Simulation summary

1. Rb5GdMo4O16 (P2/m, no. 10): PBE+U lattice parameter a 8.172 angstrom, unit cell dimension b 6.232 angstrom, unit-cell parameter c 10.06 angstrom, lattice angle β of the conventional cell 106.4 °
2. AgCu3In2 (Amm2, no. 38), under biaxial strain of +1.2% in the (001) plane: MACE-MPA-0 (machine-learned potential) strain-induced change in total energy 1.135 meV/atom, average of the two in-plane principal stresses (tension taken as positive) 0.922 GPa
3. HfZrTiN3 (P3m1, no. 156), -0.5% [0001] uniaxial strain: GGA-PBE volume 11 A^3/atom
4. MgCuVO4 (Cmcm): PBE+U theoretical band gap on the k-point mesh, which may exceed the true gap (0 if below 0.1 eV) 1.40 eV
5. HfTi3O8 (Pm, no. 6): GFN1-xTB (tight binding) (remark: doubtful: it relaxed to a cell whose proportions differ from the given one's by over 8%) theoretical lowest direct bandgap 2.047 eV
6. tin monoxide (Cmc2_1, no. 36): LDA (remark: doubtful: it relaxed to a cell whose proportions differ from the given one's by over 8%) electron effective mass m* 0.23 m₀
7. Cs4Cr2O5 (C2/c, no. 15): PBE+U volume 24 A^3/atom
8. Pt2Pd2GeSi3 (Pm), -1.5% biaxial strain in the (001) plane: SCAN electronic DOS in a window of about ±0.2 eV centered on the Fermi energy 0.249 states/eV per atom